Simulation summary

At the HSE06 hybrid DFT level, PtW [Pmma] shows a softest optical mode frequency at q = 0 (negative if unstable) of 91.87 cm⁻¹.
According to HSE06+D3(BJ), H2Mg2O3 [P-3m1] has a softest optical mode frequency at q = 0 (negative if unstable) of 155.4 cm⁻¹.
According to CHGNet 0.3.0 (machine-learned potential), Ga4InMgS8 [F-43m] has a softest optical mode frequency at q = 0 (negative if unstable) of 18.20 cm⁻¹.
According to DFT (PBEsol), Ag5Sn [C2] has a softest optical mode frequency at q = 0 (negative if unstable) of 69.74 cm⁻¹, a λ of 0.304 and an electronic MFP λ_e (T = 300 K) of 15.43 nm.